Calculated properties

SiO2 on unstrained Si0.5Ge0.5(001), mean line of the regular Si atoms inside the amorphous SiO2 in a stack by PBEsol on HSE06 geometries (remark: one small model of the interface; the alloy is an ordered stand-in; the frozen core made Si's shifts 12% too large in test molecules) => spread (standard deviation) of initial-state 2p core-level shifts among silicon atoms 0.20 eV
ZrO2 on SiO2/Si(001), mean line of the regular Si atoms inside the amorphous SiO2 on the channel's lower face in a stack by PBEsol on HSE06 geometries (remark: one small model of the interface; the frozen core made Si's shifts 12% too large in test molecules) => spread (standard deviation) of initial-state 2p core-level shifts among silicon atoms 0.51 eV
nitrided SiO2/4H-SiC (polar faces), mean line of the regular Si atoms inside the amorphous SiO2 in a stack by PBEsol on HSE06 geometries (remark: one small model of the interface; the frozen core made Si's shifts 12% too large in test molecules) => spread (standard deviation) of initial-state 2p core-level shifts among silicon atoms 0.18 eV
SiO2 on (001) silicon, mean line of the regular Si atoms inside the amorphous SiO2 in a stack by PBEsol on HSE06 geometries (remark: one small model of the interface; the frozen core made Si's shifts 12% too large in test molecules) => spread (standard deviation) of initial-state 2p core-level shifts among silicon atoms 0.13 eV